DFT results

At the r2SCAN+rVV10 level, InMe3 adsorbed on β-Si3N4(0001) with 6.0 NH2 and 6.0 NH per nm² (adsorbed without dissociation, 0.67/nm²) shows a shortest adsorbate–surface In–N distance of 2.37 Å and a maximum change in In–C bond length upon adsorption of 0.026 Å.